CrPdAgF₆ (space group R3); r²SCAN+U+rVV10; net magnetization: 0.00 μB/atom
HeAl₂F₆ (space group Fd-3m), start: r²SCAN; G0W0 from r²SCAN; G0W0-corrected r2SCAN minimum direct band gap: 14.89 eV; difference between the direct and fundamental band gaps (G0W0 from r2SCAN): 0.44 eV
AgICl₄ (space group C2/c); GGA-PBE; enthalpy of formation: -0.34 eV/atom
trisodium hexahydroaluminate (space group P2₁/c); HSE; computed lowest direct bandgap: 4.00 eV
MoAgF₈ (space group P2₁); r²SCAN+U; volume: 16.6 Å3/atom
AcAg2BS4 (space group I-42m); GGA-PBE; density: 5.93 g/cm^3; decomposition energy (negative if stable): 23 meV per atom; cohesive energy E_c: 4.26 eV/atom
AlBa₂H₇ (space group C2/c), gap: G0W0, wavelength: 589, thickness: 500; r²SCAN with independent particles and G0W0's gap, at 589 nm; real part of the refractive index at 589 nm (provided the direct gap exceeds the photon energy): 1.92; optical birefringence at λ = 589 nm (provided ħω is below the direct bandgap): 0.033
TaCs₃Te₄ (space group P-42₁c); GGA-PBE; enthalpy of formation: -0.84 eV/atom
GaPtSc (space group Pnma); GGA-PBE; volume: 17.6 Å3/atom
dibarium titanate (space group Fmm2), start: r²SCAN; G0W0 from r²SCAN; G0W0-corrected r2SCAN minimum direct band gap: 4.26 eV; difference between the direct and fundamental band gaps (G0W0 from r2SCAN): 0.16 eV
NaHf2VF11 (space group C2/m); GGA-PBE; computed energy band gap: 1.75 eV
LiNa₄SbO₅ (space group C2/m); r²SCAN; density: 3.74 g/cm^3; decomposition energy (negative if stable): 22 meV per atom; cohesive energy E_c: 3.82 eV/atom
YKRb₂Br₆ (space group P4₂/m); r²SCAN+rVV10; density: 3.82 g/cm^3; cohesive energy E_c: 3.68 eV/atom
Fe5Se6 (space group C222); r²SCAN; enthalpy of formation: -0.42 eV/atom
TaPaRb₂Se₆ (space group P6₃/mmc); HSE; computed energy band gap: 0.00 eV
HfSrN₂ (space group I4₁/amd); HSE; computed lowest direct bandgap: 0.89 eV; density: 8.46 g/cm^3; decomposition energy (negative if stable): 259 meV per atom